When Sr2LaIn [Fm-3m] is calculated with RPBE (remark: doubtful: the cell and its end members may not have kept one structure), the ΔE_mix vs. Fm-3m Sr3In and Fm-3m La3In is 165.6 meV/atom.